We ran r²SCAN+SOC on Cu2GeTe3 (Fdd2, no. 43) and found that its density of states within about 0.4 eV of the Fermi energy is 0.219 states/eV per atom.
When Ti_Ca (17-fold site) in CaSi3 (I4/mmm, no. 139) (1 out of 16) is calculated with r²SCAN+rVV10, the density of states within about 0.4 eV of the Fermi energy is 0.335 states/eV per atom.
When Pt4HfScSi2 (Amm2, no. 38) is calculated with AM05, the density of states within about 0.4 eV of the Fermi energy is 0.338 states/eV per atom.
When Cd_Mg (site 1 of 2) in LaMg2 (P6_3/mmc, no. 194) (1 out of 24) is calculated with r²SCAN-L, the density of states within about 0.4 eV of the Fermi energy is 1.059 states/eV per atom.
We ran r²SCAN+rVV10 on Pt_i (q = 0) in BiPtRaO6 (P312, no. 149) (periodic cell with 27 atoms) and found that its density of states within about 0.4 eV of the Fermi energy is 0.564 states/eV per atom.
When a neutral O interstitial in Ca4CuGa (I422) (24-atom cell) is calculated with HSE06, the density of states within about 0.4 eV of the Fermi energy is 0.629 states/eV per atom.
When In6GaAlN6As2 (Cm, no. 8) is calculated with r²SCAN+rVV10, the density of states within about 0.4 eV of the Fermi energy is 0.077 states/eV per atom and the formation energy referenced to the Pm phases of AlIn3N3As and GaIn3N3As is -0.475 meV per atom.
When Li_Pd (4-fold site) in Pd2Si (P31m, no. 157) (1 out of 18) is calculated with HSEsol, the density of states within about 0.4 eV of the Fermi energy is 0.143 states/eV per atom.